Within r²SCAN+rVV10, a surface Ru atom (bonded to 2 H, O and 9 Ru; 1.1 Å below the adsorbate-free surface's top heavy atom) beside reacted AsH3 (split into As (on Ru) and 3 × H (on Ru)) on Ru(0001), with a quarter layer of O in hcp hollows (2×2) (coverage 0.99 per nm²) (remark: other products may be lower) is found to have a shortest bond length Ru-H of 1.93 Å, a longest bond length Ru-H of 1.94 Å, a bond length Ru-O of 2.01 Å, a shortest bond length Ru-Ru of 2.62 Å and a longest bond length Ru-Ru of 2.80 Å.